According to rev-vdW-DF2, SnZr2Te6 (P-3m1) has a DOS within ~0.2 eV of EF of 0.365 states/eV per atom.

According to DFT-PBEsol, Pd5SiSn (R3m) has a DOS within ~0.2 eV of EF of 0.506 states/eV per atom.

According to DFT-PBEsol, Mg2ScPO2 (I4/mmm) (at 8 GPa) has a DOS within ~0.2 eV of EF of 0.018 states/eV per atom.

According to WC, rock-salt SnSb (Fm-3m) (+3% biaxial strain in the (001) plane) has a DOS within ~0.2 eV of EF of 0.515 states/eV per atom, an average band velocity magnitude at EF of 12.26 10⁵ m/s, a strain energy of 22.14 meV per atom and an average in-plane stress (σxx + σyy)/2 (tensile > 0) of 3.827 GPa.

According to DFT-PBE, bismuth antimonide (P6_3mc) (remark: doubtful) has a DOS within ~0.2 eV of EF of 0.293 states/eV per atom.

At the RPBE level, AlC2Nb (R-3m) shows a DOS within ~0.2 eV of EF of 0.183 states/eV per atom and an average band velocity magnitude at EF of 6.767 10⁵ m/s.

According to DFT-PBEsol, molybdenum monoarsenide (I4_1md) ((001)-plane biaxial strain: +1%, cell clamped out of plane) has a DOS within ~0.2 eV of EF of 0.718 states/eV per atom, an average band velocity magnitude at EF of 3.397 10⁵ m/s, a strain energy of 4.633 meV per atom and an average in-plane stress (σxx + σyy)/2 (tensile > 0) of 4.714 GPa.

At the DFT (r2SCAN) level, NiW (P4/mmm) ((001) biaxial strain, ε = -3.6%) (remark: doubtful: the average over energy may be far from the value at the Fermi level itself, and can even change the other way) shows a DOS within ~0.2 eV of EF of 1.010 states/eV per atom.

At the DFT-PBEsol level, bct elemental tin (I4/mmm) ((110) biaxial strain, ε = -2.4%) shows a DOS within ~0.2 eV of EF of 0.524 states/eV per atom, an average band velocity magnitude at EF of 15.47 10⁵ m/s and an average in-plane stress (σxx + σyy)/2 (tensile > 0) of -1.413 GPa.

At the DFT (LDA) level, CoPd2Si6 (Immm) shows a DOS within ~0.2 eV of EF of 0.201 states/eV per atom.

At the DFT (r2SCAN) level, Al5Pt (P4/mmm) (lattice parameters set to NiAl5 values) shows a DOS within ~0.2 eV of EF of 0.362 states/eV per atom.

According to BLYP, Fe3Co3Si2 (R3m) has a DOS within ~0.2 eV of EF of 0.504 states/eV per atom, a spin polarization around the Fermi energy of -16.40 % and a maximum atom-resolved spin moment of 2.719 Bohr magnetons.

According to revPBE, AgGa2 (R-3m) has a DOS within ~0.2 eV of EF of 0.333 states/eV per atom and an average band velocity magnitude at EF of 11.16 10⁵ m/s.

At the AM05 level, HfN2Zr (P-3m1) (lattice parameters set to HfMoN2 values) shows a DOS within ~0.2 eV of EF of 0.437 states/eV per atom and an average band velocity magnitude at EF of 4.634 10⁵ m/s.

At the DFT-PBE level, Al6CuRu2 (C2/m) (external pressure of 5 GPa) shows a DOS within ~0.2 eV of EF of 0.214 states/eV per atom.

At the rVV10 level, GeSc2Se2Te2 (R3m) ((0001) biaxial strain, ε = +2%) shows a DOS within ~0.2 eV of EF of 0.258 states/eV per atom, a strain energy of 6.232 meV per atom and an average in-plane stress (σxx + σyy)/2 (tensile > 0) of 1.754 GPa.